{"formula": "Na2NiSe2 (001)", "sg": "Cmc21, no. 36", "case": "without spin polarization", "xc": "r2SCAN meta-GGA", "specific surface energy [J m⁻²]": 0.27}
{"formula": "NaScS2 (10-14)", "sg": "R-3m, no. 166", "xc": "r2SCAN meta-GGA", "specific surface energy [J m⁻²]": 0.48}
{"formula": "orthorhombic triiron boride (120)", "sg": "Pnma, no. 62", "xc": "r2SCAN meta-GGA", "specific surface energy [J m⁻²]": 2.85}
{"formula": "GaAsS3 (110)", "sg": "Cmc21, no. 36", "xc": "r2SCAN+rVV10", "specific surface energy [J m⁻²]": 0.27}
{"formula": "CuAlCr4S8 (311)", "sg": "F-43m, no. 216", "xc": "r2SCAN meta-GGA", "specific surface energy [J m⁻²]": 0.81}
{"formula": "MnCuGa (211)", "sg": "Imma, no. 74", "xc": "r2SCAN meta-GGA", "specific surface energy [J m⁻²]": 1.22}
{"formula": "Ti2Sn3O10 (010)", "sg": "Cmm2, no. 35", "xc": "r2SCAN meta-GGA", "specific surface energy [J m⁻²]": 0.94}
{"formula": "SiPN3", "sg": "P21", "case": "(100) surface", "xc": "r2SCAN+rVV10", "specific surface energy [J m⁻²]": 1.89}